Calculated properties

formula; space group; functional; formation energy per atom [eV/atom]
Cs3TeO4F; P-43m; rMS-RPBEl; -1.61